First-principles data

| Formula | Symmetry | Case | Method | Remark | b(⁹¹Zr) (axial hf coupling, A∥ = a + 2b) [MHz] |
|---|---|---|---|---|---|
| monoclinic ZrO2 | P21/c | Si on Zr's site next to Si on Zr's site, charge +1, spin 1/2, about C1 symmetry, nucleus: Zr with 7 O at 2.05 to 2.26 Å, 2.21 Å from the atom with the most spin | DD-PBE0 on HSE06 geometries | the isotropic part lacks core polarization | 0.66 |
| HfZrO4 | No. 7 | Sc_Hf-H_i associate, polar orthorhombic phase, Hf and Zr in alternate (001) planes, charge -1, spin 1/2, about C1 symmetry, nucleus: Zr with 7 O at 2.04 to 2.29 Å, 3.55 Å from the atom with the most spin | HSE06 | hardly checked against measurements for such a metal; this charge is never the stable one; the orbital term is left out, and may be large; the isotropic part lacks core polarization | -0.62 |
| quartz (SiO2) | No. 154 | Zr_Si-F_i associate, charge 0, spin 1/2, about C1 symmetry, nucleus: Zr with 4 O at 1.91 to 2.16 Å and 1 F at 2.07 Å, part of the defect, 2.16 Å from the atom with the most spin | DD-PBE0 on HSE06 geometries | the isotropic part lacks core polarization | -1.10 |
| zircon-type ZrSiO4 | - | F_O-V_O associate, charge 0, spin 1/2, about Cs symmetry, nucleus: Zr with 6 O at 2.11 to 2.27 Å and 1 F at 2.28 Å, 3.07 Å from the atom with the most spin | PBEsol on HSE06 geometries | hardly checked against measurements for such a metal; this charge is never the stable one; the orbital term is left out, and may be large; the isotropic part lacks core polarization | -11.8 |
| AlN | - | Zr_Al-V_N associate, charge 0, spin 1, about Cs symmetry, nucleus: Zr with 4 N at 2.10 to 2.86 Å, part of the defect and with the most spin | r2SCAN on HSE06 geometries | hardly checked against measurements for such a metal; the orbital term is left out, and may be large; the isotropic part lacks core polarization; in a test radical the isotropic part was over 25% off the all-electron value | -6.65 |